Simulation summary

C on O's site with added H near the interface of amorphous SiO2 on β-Ga2O3(-201), 3.2 Å deep, β-Ga₂O₃ side of interface 1 / HSE06 (remark: one site in one model; a metastable level; this method missed its lab check) / charge transition level (CTL) +2/+1 with the β-Ga₂O₃ VBM set to zero: 1.95 eV / charge transition level (CTL) +1/0 with the β-Ga₂O₃ VBM set to zero: 2.90 eV